crystal; symmetry; method; result
orthorhombic NbRh; Pmma; r2SCAN; "C_abs/V of a small sphere in water (400–700 nm) 10 μm²/μm³; C_abs/V of a small sphere in water (700–1350 nm) 4.0 μm²/μm³"
rhombohedral LiH₃F₄; R3̄c; r2SCAN+SOC; "energy separation of the spin-split valence bands 0.00 meV; spin-splitting parameter α of the valence band 0.00 eV Å; spin-splitting energy ΔE (CB) 0.00 meV; CB spin-splitting coefficient α 0.00 eV Å"
Cs2CuCl7; I4/mmm; r2SCAN+rVV10; "stiffness coefficient c11 30.5 GPa; stiffness coefficient c12 22.3 GPa; stiffness coefficient c13 5.1 GPa; stiffness coefficient c33 41.5 GPa; stiffness coefficient c44 6.6 GPa; stiffness coefficient c66 16.4 GPa"
tetragonal Pd₂Pt₅Cu; I4/mmm; r2SCAN; formation energy per atom -0.10 eV/atom